{"compound": "(110) tetragonal SnInAu2Ba surface", "space_group": "P4/nmm", "system": "7.3 Å thick layer", "method": "HSE06", "workfunction [eV]": 3.58}
{"compound": "monoclinic Mo3S5Te", "space_group": "Cm", "method": "vdW-DF", "remark": "doubtful: it includes the strain energy of another functional's geometry", "E_form [eV/atom]": -0.80}
{"compound": "MgCdAgCu", "space_group": "F222", "method": "r²SCAN", "mean atomic volume [Å3/atom]": 16.9}
{"compound": "Hf3N2O3", "space_group": "Cmc21", "system": "C substituting for N (3-fold site), 1 in 8", "method": "r²SCAN", "remark": "doubtful", "substitution energy [eV]": 4.56}
{"compound": "tetragonal CoFeCaC2", "space_group": "I-4m2", "system": "Zr_Ca defect, site fraction 1/5", "method": "r2SCAN+SOC", "density of states N(E) averaged over approximately E_F ± 0.4 eV [states/eV per atom]": 0.417}
{"compound": "TiNi9Zn2", "space_group": "P4/mmm", "method": "GGA-PBEsol", "density of states N(E) averaged over approximately E_F ± 0.4 eV [states/eV per atom]": 1.078, "spin polarisation in the vicinity of the Fermi level [%]": -28.66, "largest local spin magnetic moment μ_spin [μ_B]": 0.405}
{"compound": "(010) orthorhombic ZrSnS3 surface", "space_group": "Pnma", "system": "7.4 Å thick layer", "method": "HISS", "EA [eV]": 4.20}
{"compound": "orthorhombic AlZn3Ag4Ca2", "space_group": "C222", "method": "GGA-PBEsol", "remark": "doubtful", "density of states N(E) averaged over approximately E_F ± 0.4 eV [states/eV per atom]": 0.417}
{"compound": "tetragonal Al2Ga2B3As7", "space_group": "I-4m2", "system": "S_As defect (site 1 of 4), x_S = 14.3%", "method": "GGA-PBEsol", "calculated ε(lowest unoccupied) − ε(highest occupied) [eV]": 0.000}
{"compound": "(110) cubic FeMn2Ge surface", "space_group": "F-43m", "system": "10.0 Å thick layer", "method": "GGA-PBEsol", "remark": "doubtful", "density of states N(E) averaged over approximately E_F ± 0.2 eV [states/eV per atom]": 0.914, "spin polarisation in the vicinity of the Fermi level [%]": 11.91, "largest local spin magnetic moment μ_spin [μ_B]": 2.852}
{"compound": "Tl2HfSe3", "space_group": "P21/m", "system": "(010) surface, 7.9 Å film", "method": "HSE06", "surface formation energy [J/m²]": 0.25}
{"compound": "Ti3Ni4", "space_group": "R-3", "method": "SOGGA11", "density of states N(E) averaged over approximately E_F ± 0.4 eV [states/eV per atom]": 0.891}
{"compound": "monoclinic CuNi2Te4S2", "space_group": "Cm", "method": "HSE06+D3(BJ)", "mean atomic volume [Å3/atom]": 18.7}
{"compound": "trigonal TiHfSi", "space_group": "P31m", "system": "neutral V_Hf defect, 27-atom host supercell, chemical potentials taken from the elemental phases", "method": "SCAN+rVV10", "remark": "doubtful: it includes the strain energy of another functional's geometry", "defect formation enthalpy ΔH_f [eV]": 4.56}
{"compound": "Cu2FeSnS4", "space_group": "I-42m", "system": "(100) surface, 5.4 Å film", "method": "PBEsol+DMFT", "remark": "not the ground state", "largest paramagnetic-state d-shell local moment at long times [μ_B]": 2.625, "largest instantaneous d-shell moment m_inst [μ_B]": 2.875}
{"compound": "hexagonal Zn12ZrHfY2", "space_group": "P-6m2", "method": "PET-OMat-S (machine-learned potential)", "compression modulus [GPa]": 84}